Simulation summary

Q: What does DFT-HSE06 give for an O vacancy with added 2 H near the interface of orthorhombic HfO2(100) on amorphous SiO2 (0.3 Å into the orthorhombic HfO2 from interface 1) (remark: one site in one model; shallow levels aren't counted; the passivant doesn't stay bonded at the defect; includes a wider rearrangement of the stack; its depth differs with its charge)?
A: The favoured charge state with the Fermi level at the valence band edge of orthorhombic HfO2 is 4 e and the favored charge state at E_F = E_C of orthorhombic HfO2 is 0.00 e.

Task: estimate the HISS result for an O vacancy near the o-HfO2(100)/a-Al2O3 interface (interface 1 + 0.8 Å into o-HfO2, 1 aluminum + 2 hafnium neighbours) (remark: one site in one model; shallow levels aren't counted; a charge that is stable in HSE06 wasn't tried in r2SCAN).
Answer: favoured charge state with the Fermi level at the valence band edge of orthorhombic HfO2 2 e and favored charge state at E_F = E_C of orthorhombic HfO2 -2 e